Q: What does r2SCAN on r2SCAN+rVV10 geometries give for a free-standing (110) slab of monoclinic (P21/c) ZrO₂ with 10 cation layers (pristine surface) (remark: not checked against measurements)?
A: The surface formation energy (mean of both faces) is 1.50 J/m^2, the total energy relative to the bulk m-phase (P21/c) is 359.6 meV per cation and the absolute electrostatic potential energy difference between the vacuum regions on either side of the slab is 0.00 eV.

Task: estimate the LDA on r2SCAN+rVV10 geometries result for a Pca2_1 HfO₂ (111) slab in vacuum (5 cation layers) (P ∥ c, 1 H₂O(ads) per face and 1 H⁺ transferred (+ face → − face) per 45 Å² cell) (remark: not checked against measurements).
Answer: surface formation energy (mean of both faces, relative to the crystal and free H2O at 0 K) 0.85 J/m^2, total energy referenced to the bulk monoclinic (P21/c) crystal and isolated H₂O molecules at T = 0 K 286.9 meV per cation, E_rel of the parent crystal (reference: bulk monoclinic P21/c) 48.6 meV per cation and H₂O uptake energy per cell with respect to the clean slab (negative values favor uptake) -4.591 eV